InGaZnO$_4$ (amorphous, low density, 5.53 g/cm³), O atom (neighbours Ga at 1.90 Å (which has 4 O), Zn at 1.96 Å (5 O), In at 2.07 Å (4 O); 2.66 Å from the defect) at an O vacancy (charge 0; the missing O was bonded to 4 In; nearest metals In at 2.0 Å, In at 2.1 Å, In at 2.5 Å, In at 2.5 Å and Ga at 3.5 Å) by r2SCAN (remark: not checked against measurements; a learned potential made the glass; with the core hole its sign may differ) → O 1s binding energy shift without final-state effects, relative to the O average in the defect-free film 0.53 eV, initial-state O 1s core-level binding energy shift relative to the same atom in the defect-free structure 0.49 eV